First-principles data

HfMo2N (space group P4/nmm) by PET-OMat-S (machine-learned potential) => lowest optical phonon at the zone centre (negative if imaginary) 78.81 cm⁻¹
Ti₃W₂ (space group R3̄m) by BEEF-vdW => calculated band gap 0.00 eV
TaNb₂Mo₃ (space group P4/mmm) by vdW-DF3-opt2 => density of states within about 0.4 eV of the Fermi level 0.720 states/eV per atom
L12 FePt3 (space group Pm-3m), +1.6% biaxial strain in the (001) plane by PBEsol+DMFT (remark: not the ground state) => largest lasting moment of a d shell in the paramagnet 2.930 μB, largest instantaneous moment of a d shell 3.064 μB